r²SCAN predicts that Ga2Al4O9 [#165] has a rigidity modulus of 140 GPa and a modulus of elasticity of 354 GPa.
r²SCAN gives MgHf23C12N12 [#6] a rigidity modulus of 196 GPa and a modulus of elasticity of 469 GPa.
r²SCAN predicts that Cr3O5 [#63] has a rigidity modulus of 97 GPa and a modulus of elasticity of 252 GPa.
r²SCAN gives TaRu2 [#62] a rigidity modulus of 120 GPa and a modulus of elasticity of 314 GPa.
GGA-PBEsol predicts that KScO2 [#166] has a rigidity modulus of 68 GPa and a modulus of elasticity of 168 GPa.
r²SCAN gives Ti5Os2O2 [#123] a rigidity modulus of 138 GPa and a modulus of elasticity of 345 GPa.
r²SCAN predicts that magnesium selenite [#15] has a rigidity modulus of 31 GPa and a modulus of elasticity of 77 GPa.
r²SCAN predicts that BiPdO4 [#65] has a rigidity modulus of 65 GPa and a modulus of elasticity of 173 GPa.
r²SCAN predicts that ZrVSi [#139] has a rigidity modulus of 78 GPa and a modulus of elasticity of 198 GPa.
r²SCAN predicts that Mg3Co2F12 [#113] has a rigidity modulus of 38 GPa and a modulus of elasticity of 99 GPa.
r2SCAN+rVV10 gives Tl4Y7UCl28 [#1] a rigidity modulus of 8 GPa and a modulus of elasticity of 23 GPa.
r²SCAN predicts that Cd2PI [#122] has a rigidity modulus of 12 GPa and a modulus of elasticity of 31 GPa.